compound, space group, system, method, γ_surf [J/m²]
SnONH, #62, (410) surface, r2SCAN+rVV10, 1.49
thallium phosphide, #19, (103) surface, DFT-r2SCAN, 0.15